crystal, symmetry, system, method, remark, surface energy γ [J/m2]
SnSeS, Imma, "(110) surface plane, 8.1 Å slab", LDA, doubtful: it includes the strain energy of another functional's geometry, 0.43
ScAlN2, R-3m, "(10-10) surface plane, 4.4 Å slab", GGA-PBE, doubtful: it includes the strain energy of another functional's geometry, 2.82
PbSnS2, Amm2, "(010) surface, 8.1 Å film", GGA-PBEsol, -, 0.36
CaFCl, P63/mmc, "(11-20) surface plane, 7.9 Å slab", GGA-PBE, -, 0.43
CaF2-type nickel disilicide, -, "(110) surface plane, 7.7 Å slab", GGA-PBE, -, 1.09
MoGe2, Pnma, "(100) surface, 6.3 Å film", GGA-PBE, doubtful: it includes the strain energy of another functional's geometry, 1.70
GaAl2Bi3, Imm2, "(010) surface plane, 20.2 Å slab", rev-vdW-DF2, doubtful: it includes the strain energy of another functional's geometry, 0.53
FeCoPd, I4mm, "(100) surface plane, 5.6 Å slab", AM05, doubtful: it includes the strain energy of another functional's geometry, 2.13